Simulation summary

crystal; system; theory; remark; result
SiO₂ (amorphous, OH surface density 4.1/nm²); etch step (*O)3SiF + HBr(g) → (*O)2SiBrF + *OH (HBr breaking the Si-O back bond), at the Si atom initially bonded to one F (1.58 Å) and three O (1.60, 1.61, 1.63 Å), 1.63 Å bond cleaved, 1.45 nm² surface cell; r²SCAN+rVV10; "one patch of a glass that a learned potential made; one site of one small amorphous model; the reference surface relaxed to a lower form; the surface is metastable, as it has a lower form"; out-of-plane dipole change per cell with the reaction products still adsorbed (relative to the surface before reaction, positive outwards) 0.01 e Å
fluorinated (111) surface of bixbyite Y₂O₃ bearing 3.1 bridging fluorine atoms per square nanometer; etch step *YF2 + *O + HF(g) + HF(g) → *YF2-F + *O-H + HF(g) (HF splitting its H-F bond over YF2 and O, with a second HF as the proton's relay), cell area 1.94 nm²; r²SCAN+rVV10; -; Δμ_⊥ per cell (outward positive, post-step minus pre-step surface, any gas product gone) -0.36 e Å
a-Si₂N₂O with coverages of 1.7 nm⁻² for NH₂, 3.4 nm⁻² for OH and 3.4 nm⁻² for NH; etch step (*NH)2(*O)SiF + HF(g) → (*NH)2SiF2 + *OH (HF breaking the Si-O back bond, with a neighbouring group of the surface as the proton's relay), starting coordination of the Si site: 1 F at 1.59 Å + 1 O at 1.64 Å + 2 N at 1.69, 1.71 Å, scissile bond 1.64 Å, A_cell = 1.18 nm²; r²SCAN+rVV10; "its edge-sharing tetrahedra may be unusually reactive; one patch of a glass that a learned potential made; one site of one small amorphous model; the surface is metastable, as it has a lower form"; out-of-plane dipole change per cell with the reaction products still adsorbed (relative to the surface before reaction, positive outwards) -0.25 e Å
uncovered In₀.₅Ga₀.₅As (110) crystal face; "etch step *AsH + HCl(g) → Cl (on 1 In) + *AsH-H (HCl splitting its H-Cl bond; once the site has reacted with 1 HCl), cell area 1.46 nm²"; r²SCAN+rVV10; the alloy is an ordered stand-in; "Δμ_z per cell (TS − initial surface, z pointing out of the surface) -0.21 e Å; out-of-plane dipole change per cell with the reaction products still adsorbed (relative to the surface before reaction, positive outwards) -0.24 e Å"
Si(100)-2×1 with the dangling bond of every dimer atom saturated by one H; "etch step (*Si)2(*SiH)SnH + H2O2(g) → (*Si)2SnH(OH) + *SiH(OH) (H2O2 breaking the Sn-Si dimer bond; Sn in place of the reacting Si atom), cell area 1.18 nm²"; r²SCAN+rVV10; -; "Δμ_z per cell (TS − initial surface, z pointing out of the surface) 0.13 e Å; transition-state Hirshfeld charge of the reacting tin atom 0.17 e; transition-state Hirshfeld charge of the reacting silicon atom 0.08 e; out-of-plane dipole change per cell with the reaction products still adsorbed (relative to the surface before reaction, positive outwards) 0.12 e Å"